Computed values

At the r2SCAN meta-GGA level, a free-standing 1.7 nm diameter [100] nanowire of W (Im-3m) (45 atoms per repeat) shows a density of states at the Fermi level of 0.699 states/(eV atom).
At the r2SCAN meta-GGA level, Mg at the Σ7 symmetric tilt grain boundary of bcc Mo with boundary plane (321) and tilt axis [-111] (on a Mo site at a distance of 2.3 Å from the grain boundary plane, 1 solute atom per 0.93 nm² of boundary) (remark: this method missed its lab check) shows an E_seg relative to a substitutional site in bulk Mo (negative if bound) of -0.13 eV.
At the r2SCAN + Boltzmann transport with a constant mean free path level, SrIrIn4 intermetallic (Pmma) (r²SCAN geometry, b < c < a setting) (remark: this method missed its lab check) shows an ordinary Hall coefficient for B ∥ a and ωcτ ≪ 1 at 295 K (RH < 0 for electrons) of 8.38 ×10⁻¹⁰ m³/C, an initial slope dρ_H/dB of the ordinary Hall resistivity for B ∥ b at 295 K (negative if electron-like) of 5.92 ×10⁻¹⁰ m³/C, an initial slope dρ_H/dB of the ordinary Hall resistivity at 295 K for B ∥ c (negative if electron-like) of 9.50 ×10⁻¹⁰ m³/C and an ordinary Hall coefficient R0 in the weak-field limit at 295 K, averaged over directions (negative for electron-like carriers) of 7.93 ×10⁻¹⁰ m³/C.
At the r2SCAN+rVV10 level, SiMe4 adsorbed on amorphous SiO2 with 4.1 Si-CH3 per nm² (coverage 0.69 per nm², intact) (remark: one small patch, and a learned potential made the glass) shows a minimum non-bonding H···H separation, adsorbate to surface of 2.16 Å.
According to optB88-vdW//rev-vdW-DF2, the reaction Al(N(CH3)2)3* → Al(N(CH3)2)2* + N(CH3)2* on Al-terminated RuAl(100) (remark: the same calculation in rev-vdW-DF2 missed its lab check) has an activation barrier relative to the adsorbed reactant of 0.78 eV and an Ea,app (from the gas-phase reactant) of -2.27 eV.
At the harmonic transition-state theory on rev-vdW-DF2 level, the reaction SiI3N(CH3)2* → N(CH3)2* + SiI3* on Si-terminated TiSi(210) (axes b < c < a) (remark: this method missed its lab check on barriers; only an estimate, as no saddle converged; further bonds break past the saddle) shows a log10 kf(200 °C) in s⁻¹ of 6.6, a log10 kf(300 °C) in s⁻¹ of 7.7, a log10 kf(400 °C) in s⁻¹ of 8.4 and a log10 of the reactive sticking coefficient at 300 °C of -0.1.
According to RPBE//rev-vdW-DF2, the reaction Ni(tmeda)Cl2* → Ni(CH3N(CH2)CH2CH2N(CH3)CH3)Cl2* + H* on Al/Ni-terminated NiAl(110) precovered with 12.2 Al per nm² (1.64 nm² cell, tmeda: tetramethylethylenediamine) (remark: only an estimate, as no saddle converged; may be bound too weakly, as this method favours another spin) has an Ea,app (from the gas-phase reactant) of 0.65 eV.
According to r2SCAN+rVV10, Zr in place of Al at the 180° domain wall on (10-10) in wurtzite AlN (the zigzag inversion boundary IDB*, charge +1, one defect per 93 Å² of wall, wall moving held flat) (remark: not checked against measurements; uncorrected for its images' field, which can attract the wall) has a ΔE‡ of the domain-wall step through the defect, easier direction of 2.844 eV, a ΔE‡ of the domain-wall step through the defect, harder direction of 2.844 eV, a ΔE_barrier for the DW to pass the defect, overall, easier direction of 3.182 eV and a ΔE_barrier for the DW to pass the defect, overall, harder direction of 3.188 eV.